[harmonic transition-state theory on RPBE//rev-vdW-DF2] Al(C2H5)3* → Al(C2H5)2* + C2H5* step on a mixed Al/Sc-terminated Al3Sc(111) slab carrying 6.9 co-adsorbed Br per nm², 1.16 nm² cell (remark: may be too fast, as any rise to the separated fragments isn't counted; the reactant is unbound in this method, so this means little): log10 of the forward rate constant in s⁻¹ at 200 °C = 0.4, log10 of the forward rate constant in s⁻¹ at 300 °C = 2.5, log10 of the forward rate constant in s⁻¹ at 400 °C = 3.9
[harmonic transition-state theory on r2SCAN+rVV10//rev-vdW-DF2] elementary step *CH3NH → *CH3N + *H on tetragonal-phase MoSi2(110) with mixed Mo/Si termination (remark: the same calculation in rev-vdW-DF2 missed its lab check on barriers): log10 of the forward rate constant in s⁻¹ at 200 °C = 4.1, log10 of the forward rate constant in s⁻¹ at 300 °C = 5.7, log10 of the forward rate constant in s⁻¹ at 400 °C = 6.8, log10 of the reverse rate constant in s⁻¹ at 300 °C, per site at unit coverages = -0.8
[harmonic transition-state theory on optB88-vdW//rev-vdW-DF2] reaction SiH4* → SiH3* + H* on Si-terminated MnP-type RhSi(011) (axes b < a < c) precovered with 12.6 Si per nm², 1.58 nm² cell (remark: the same calculation in rev-vdW-DF2 missed its lab check on clean surfaces' barriers; the search may have missed a lower arrangement of the layer): log10 of the forward rate constant in s⁻¹ at 200 °C = 7.0, log10 of the forward rate constant in s⁻¹ at 300 °C = 7.7, log10 of the forward rate constant in s⁻¹ at 400 °C = 8.2, log10 of the reverse rate constant in s⁻¹ at 300 °C, per site at unit coverages = 2.4, reactive sticking coefficient at 300 °C (log10) = -3.5
[harmonic transition-state theory on optB88-vdW//rev-vdW-DF2] the reaction CH3CH(CH3)OH* → CH3CH(CH2)OH* + H* on Mo(110) precovered with 4.5 N(CH3)2 per nm², 1.12 nm² cell (remark: the same calculation in rev-vdW-DF2 missed its lab check on clean surfaces' barriers; the layer rearranges into a higher form than its reference, and a lower one may exist; may be too fast, as any rise to the separated fragments isn't counted): log10 of the forward rate constant in s⁻¹ at 200 °C = 0.6, log10 of the forward rate constant in s⁻¹ at 300 °C = 2.3, log10 of the forward rate constant in s⁻¹ at 400 °C = 3.6, log10(reaction probability per collision from the gas) at 300 °C, site blocking by the layer ignored = -9.8
[harmonic transition-state theory on rev-vdW-DF2] the reaction Ru(C2H5)Cp(CO)2* → Ru(C2H5)(CO)2* + (Cp)* on Ru(0001) precovered with 1.9 (Cp) per nm², 1.59 nm² cell (remark: this method missed its lab check on clean surfaces' barriers; DFT didn't follow the whole path; may be too fast, as any rise to the separated fragments isn't counted): log10 of the forward rate constant in s⁻¹ at 200 °C = 4.3, log10 of the forward rate constant in s⁻¹ at 300 °C = 5.8, log10 of the forward rate constant in s⁻¹ at 400 °C = 6.9, log10(reaction probability per collision from the gas) at 300 °C, site blocking by the layer ignored = 0.0
[harmonic transition-state theory on r2SCAN+rVV10//rev-vdW-DF2] the reaction Ni(CO)4* → Ni(CO)3* + CO* on Al/Ni-terminated NiAl(110) precovered with 10.7 H per nm², 0.94 nm² cell (remark: the same calculation in rev-vdW-DF2 missed its lab check on clean surfaces' barriers; the layer rearranges into a higher form than its reference, and a lower one may exist; the saddle has no imaginary mode on a rigid slab; may be too fast, as any rise to the separated fragments isn't counted): log10 of the forward rate constant in s⁻¹ at 200 °C = 5.5, log10 of the forward rate constant in s⁻¹ at 300 °C = 6.7, log10 of the forward rate constant in s⁻¹ at 400 °C = 7.5
[harmonic transition-state theory on optB88-vdW//rev-vdW-DF2] Ir(cyclo[CH2CH2CHCHCH2CHCHCH])(EtCp)* → Ir(EtCp)* + cyclo[CH2CH2CHCHCH2CHCHCH]* on Ir(100) (remark: the same calculation in rev-vdW-DF2 missed its lab check on barriers; an adsorbate's ring lies on the surface, and has nearly left its metal; DFT didn't follow the whole path): log10 of the forward rate constant in s⁻¹ at 200 °C = -0.2, log10 of the forward rate constant in s⁻¹ at 300 °C = 2.2, log10 of the forward rate constant in s⁻¹ at 400 °C = 3.8
[harmonic transition-state theory on rev-vdW-DF2] the reaction SiHCl3* → SiCl3* + H* on Co/Si-terminated CoSi(100) precovered with 2.6 acac per nm², 1.56 nm² cell, acac: acetylacetonate (remark: this method missed its lab check on clean surfaces' barriers; a lower path may have been missed; DFT didn't follow the whole path; may be too fast, as any rise to the separated fragments isn't counted): log10 of the forward rate constant in s⁻¹ at 200 °C = 1.6, log10 of the forward rate constant in s⁻¹ at 300 °C = 3.3, log10 of the forward rate constant in s⁻¹ at 400 °C = 4.5, log10(reaction probability per collision from the gas) at 300 °C, site blocking by the layer ignored = -8.5
[harmonic transition-state theory on rev-vdW-DF2] Zr(CH3CH(CH2)CH3)I3* → ZrI3* + CH3CH(CH2)CH3* on the Al-terminated D0_23-ZrAl3(110) surface (remark: this method missed its lab check on barriers; close to its periodic image, so may depend on the cell's size): log10 of the forward rate constant in s⁻¹ at 200 °C = 6.4, log10 of the forward rate constant in s⁻¹ at 300 °C = 7.5, log10 of the forward rate constant in s⁻¹ at 400 °C = 8.4, log10 of the reverse rate constant in s⁻¹ at 300 °C, per site at unit coverages = 7.8
[harmonic transition-state theory on rev-vdW-DF2] decomposition of Ni(CO)4* to Ni(CO)3* + CO* on CH3-covered Ni/Si-terminated NiSi(111) at 3.5 CH3/nm², 1.16 nm² cell (remark: this method missed its lab check on clean surfaces' barriers; the layer rearranges into a higher form than its reference, and a lower one may exist; may be too fast, as any rise to the separated fragments isn't counted): log10 of the forward rate constant in s⁻¹ at 200 °C = 7.2, log10 of the forward rate constant in s⁻¹ at 300 °C = 7.9, log10 of the forward rate constant in s⁻¹ at 400 °C = 8.4, log10(reaction probability per collision from the gas) at 300 °C, site blocking by the layer ignored = -5.4
[harmonic transition-state theory on optB88-vdW//rev-vdW-DF2] NiCl_ads → Ni_ads + Cl_ads on Ni2Al3(10-11), Al-terminated (remark: the same calculation in rev-vdW-DF2 missed its lab check on barriers): log10 of the forward rate constant in s⁻¹ at 200 °C = 9.3, log10 of the forward rate constant in s⁻¹ at 300 °C = 9.8, log10 of the forward rate constant in s⁻¹ at 400 °C = 10.3, log10 of the reverse rate constant in s⁻¹ at 300 °C, per site at unit coverages = 10.7
[harmonic transition-state theory on r2SCAN+rVV10//rev-vdW-DF2] CHCHCCHCHCHC(a) → CCHCHCHC(a) + C2H2(a) on the rhodium (100) surface (remark: the same calculation in rev-vdW-DF2 missed its lab check on barriers): log10 of the forward rate constant in s⁻¹ at 200 °C = 1.5, log10 of the forward rate constant in s⁻¹ at 300 °C = 3.6, log10 of the forward rate constant in s⁻¹ at 400 °C = 5.0, log10 of the reverse rate constant in s⁻¹ at 300 °C, per site at unit coverages = -0.3
[harmonic transition-state theory on r2SCAN+rVV10//rev-vdW-DF2] reaction HfCpNCl* → HfCpCl* + N* on Hf/N-terminated HfN(100) (remark: the same calculation in rev-vdW-DF2 missed its lab check on barriers): log10 of the forward rate constant in s⁻¹ at 200 °C = -15.7, log10 of the forward rate constant in s⁻¹ at 300 °C = -10.8, log10 of the forward rate constant in s⁻¹ at 400 °C = -7.3, log10 of the reverse rate constant in s⁻¹ at 300 °C, per site at unit coverages = 7.1
[harmonic transition-state theory on r2SCAN+rVV10//rev-vdW-DF2] the reaction CHCHCCCH* → C2H2* + CHCC* on Co/Si-terminated CoSi2(110) (remark: the same calculation in rev-vdW-DF2 missed its lab check on barriers; the surface itself rearranges): log10 of the forward rate constant in s⁻¹ at 200 °C = -0.5, log10 of the forward rate constant in s⁻¹ at 300 °C = 2.0, log10 of the forward rate constant in s⁻¹ at 400 °C = 3.7
[harmonic transition-state theory on RPBE//rev-vdW-DF2] reaction Ti(CH3)Cl3* → Ti(CH3)Cl2* + Cl* on Al-terminated γ-TiAl(110) precovered with 6.6 C2H5 per nm², 1.37 nm² cell (remark: the surface itself rearranges; an adsorbed state may be short-lived; the barrier may be far too high, as the path may not begin at the reactant's lowest pose; the layer rearranges into a higher form than its reference, and a lower one may exist; may include a further rebuilding of the surface; the barrier may be far too high, as the top wasn't joined to the reactant; no saddle, as the path falls straight to the products; may be too fast, as any rise to the separated fragments isn't counted; the reactant is unbound in this method, so this means little): log10 of the forward rate constant in s⁻¹ at 200 °C = -29.2, log10 of the forward rate constant in s⁻¹ at 300 °C = -22.5, log10 of the forward rate constant in s⁻¹ at 400 °C = -17.9
[harmonic transition-state theory on rev-vdW-DF2] the reaction Ta(CH3O)(NH2)* → Ta(CH3OH)(NH)* on N-terminated ε-TaN(10-11) (remark: this method missed its lab check on barriers): log10 of the forward rate constant in s⁻¹ at 200 °C = -4.7, log10 of the forward rate constant in s⁻¹ at 300 °C = -1.7, log10 of the forward rate constant in s⁻¹ at 400 °C = 0.4, log10(k_rev/s⁻¹) at 300 °C = 8.7
[harmonic transition-state theory on rev-vdW-DF2] loss of SiH3 from adsorbed SiH3CH3, giving CH3* and SiH3*, on Si-terminated NiSi2(111) already carrying 5.2 CH2CHCH2 per nm², 1.15 nm² cell (remark: this method missed its lab check on clean surfaces' barriers; the surface itself rearranges; the layer has a lower arrangement that the search missed; the barrier may be too high, as the path starts above the reactants' lowest state; the layer rearranges into a higher form than its reference, and a lower one may exist; the search may have missed a lower arrangement of the layer): log10 of the forward rate constant in s⁻¹ at 200 °C = -24.8, log10 of the forward rate constant in s⁻¹ at 300 °C = -18.7, log10 of the forward rate constant in s⁻¹ at 400 °C = -14.4, log10 of the reverse rate constant in s⁻¹ at 300 °C, per site at unit coverages = -15.1
[harmonic transition-state theory on optB88-vdW//rev-vdW-DF2] breakup of surface-bound SiCl2I into surface-bound SiClI and Cl fragments on (021)-oriented, Si-terminated C49 TiSi2 (crystal axes chosen so that a < c < b) (remark: the same calculation in rev-vdW-DF2 missed its lab check on barriers; the surface itself rearranges; a bond is so stretched that an adsorbate may be little more than its pieces; further bonds break past the saddle): log10 of the forward rate constant in s⁻¹ at 200 °C = 12.3, log10 of the forward rate constant in s⁻¹ at 300 °C = 12.4, log10 of the forward rate constant in s⁻¹ at 400 °C = 12.4
[harmonic transition-state theory on optB88-vdW//rev-vdW-DF2] the reaction CH3CH(CH)NC(CH3)NCH(CH2)CH3* + O* → CH3CH(CH)NC(CH3)NCH(CH)CH3* + OH* on Co(0001) (remark: the same calculation in rev-vdW-DF2 missed its lab check on barriers; the barrier may be far too high, as the path may not begin at the reactant's lowest pose): log10 of the forward reaction rate per site in s⁻¹ at unit coverages and 200 °C = 1.3, log10 of the forward reaction rate per site in s⁻¹ at unit coverages and 300 °C = 3.4, log10 of the forward reaction rate per site in s⁻¹ at unit coverages and 400 °C = 4.9, log10 of the reverse rate constant in s⁻¹ at 300 °C, per site at unit coverages = 3.6
[harmonic transition-state theory on RPBE//rev-vdW-DF2] CHCHCH(ads) → CHCHC(ads) + H(ads) on Al/Cu-terminated θ-CuAl2(101) (remark: the surface itself rearranges): log10 of the forward rate constant in s⁻¹ at 200 °C = -0.4, log10 of the forward rate constant in s⁻¹ at 300 °C = 2.0, log10 of the forward rate constant in s⁻¹ at 400 °C = 3.7, log10 of the reverse rate constant in s⁻¹ at 300 °C, per site at unit coverages = 4.4
[harmonic transition-state theory on optB88-vdW//rev-vdW-DF2] the reaction SiCl4* → SiCl3* + Cl* on Si-terminated tetragonal WSi2(112) precovered with 6.4 Br per nm², 1.24 nm² cell (remark: the same calculation in rev-vdW-DF2 missed its lab check on clean surfaces' barriers; the surface itself rearranges; the layer rearranges into a lower form than its reference; the layer has a lower arrangement that the search missed; counts from the reactant's rearranged layer; the top may be too high, as its layer is in a higher form than the reactant's; may be too fast, as any rise to the separated fragments isn't counted): log10 of the forward rate constant in s⁻¹ at 200 °C = -7.5, log10 of the forward rate constant in s⁻¹ at 300 °C = -4.2, log10 of the forward rate constant in s⁻¹ at 400 °C = -1.8
[harmonic transition-state theory on optB88-vdW//rev-vdW-DF2] splitting of surface-bound SiH3Cl into adsorbed SiH2Cl and one hydrogen adatom on the silicon-terminated (110) face of Mo3Si precovered with 17.0 oxygen atoms per square nanometer, 1.35 nm² cell (remark: the same calculation in rev-vdW-DF2 missed its lab check on clean surfaces' barriers; the surface itself rearranges; the layer rearranges into a lower form than its reference; it may split as it lands; the layer has a lower arrangement that the search missed; counts from the reactant's rearranged layer; the top may be too high, as its layer is in a higher form than the reactant's; the search may have missed a lower arrangement of the layer; may include a further rebuilding of the surface; only an estimate, as no saddle converged): log10 of the forward rate constant in s⁻¹ at 200 °C = -34.7, log10 of the forward rate constant in s⁻¹ at 300 °C = -26.7, log10 of the forward rate constant in s⁻¹ at 400 °C = -21.1
[harmonic transition-state theory on rev-vdW-DF2] reaction Ni(iPr-dad)2* → Ni(CH3CH(CH3)NCHCHNC(CH3)CH3)(iPr-dad)* + H* on Ni(111), iPr-dad: 1,4-diisopropyl-1,4-diazabutadiene (remark: this method missed its lab check on barriers; the barrier may be far too high, as the path may not begin at the reactant's lowest pose): log10 of the forward rate constant in s⁻¹ at 200 °C = 7.4, log10 of the forward rate constant in s⁻¹ at 300 °C = 8.5, log10 of the forward rate constant in s⁻¹ at 400 °C = 9.3, reactive sticking coefficient at 300 °C (log10) = 0.0
[harmonic transition-state theory on r2SCAN+rVV10//rev-vdW-DF2] reaction Pt(CO)* → Pt* + CO* on Si-terminated PtSi(011) (axes b < a < c) precovered with 12.7 Pt per nm², 1.58 nm² cell (remark: the same calculation in rev-vdW-DF2 missed its lab check on clean surfaces' barriers; the surface itself rearranges; the layer rearranges into a lower form than its reference; the layer has a lower arrangement that the search missed; the barrier may be too high, as the path starts above the reactants' lowest state; counts from the reactant's rearranged layer; the top may be too high, as its layer is in a higher form than the reactant's; the layer is metastable): log10 of the forward rate constant in s⁻¹ at 200 °C = 5.2, log10 of the forward rate constant in s⁻¹ at 300 °C = 6.5, log10 of the forward rate constant in s⁻¹ at 400 °C = 7.3